Simulation summary

[PBEsol] Na6SiWO8 [P2], +0.5% biaxial strain in the (100) plane (remark: doubtful): electron effective mass m* = 3.47 m0
[PBEsol] 21R-SiC [R3m], +2.25% shear strain between [0001] and [1-100]: electron effective mass m* = 0.45 m0 [observed: unstrained SiC (α, P63mc): electron mass = 0.6 m_e (averaged effective mass)]
[PBE] monoclinic AlGaS₃ [Cm]: electron effective mass m* = 0.20 m0
[PBE] monoclinic LaS₈ScTa₂ [Cm] (remark: doubtful): electron effective mass m* = 0.63 m0
[GLLB-SC] Al8Se5S3 [Pm], +2.4% biaxial strain in the (001) plane (remark: doubtful): electron effective mass m* = 0.49 m0
[SCAN] hexagonal MoSe₂Te₂W [P6̄m2]: electron effective mass m* = 0.66 m0
[PBEsol] triclinic Ge₃Hf₂N₈Zr [P1], keeping the Hf₂ZrSi₃N₈ lattice: electron effective mass m* = 1.17 m0
[r2SCAN] trigonal GaIn₃Se₃Te [P3m1]: electron effective mass m* = 0.11 m0
[r2SCAN] tetragonal AuO₄Re [I4₁/a] (remark: doubtful: it relaxed to a cell whose proportions differ from the given one's by over 8%): electron effective mass m* = 0.66 m0
[PBEsol] tetragonal barium aluminum niobate (Ba₂AlNbO₆) [P4/mmm] (remark: doubtful): electron effective mass m* = 0.41 m0
[PBE+D3(BJ)] NaH4BO4 [P21/c], at 0.5 GPa: electron effective mass m* = 0.54 m0
[PBEsol] monoclinic GeHf₃O₈ [P2/m], external pressure of 3 GPa: electron effective mass m* = 0.54 m0
[r2SCAN+rVV10] hexagonal AlBiO₃ [P6₃/mmc]: electron effective mass m* = 0.28 m0
[rev-vdW-DF2] Ag2H6SeSO10 [P1]: electron effective mass m* = 0.59 m0
[r2SCAN] orthorhombic ordered W₀.₅Mo₀.₅Te₂ [Pmma] (remark: doubtful): electron effective mass m* = 0.97 m0
[r2SCAN] Y4AsO4Cl [P2/m], -0.5% uniaxial strain along [010]: electron effective mass m* = 0.69 m0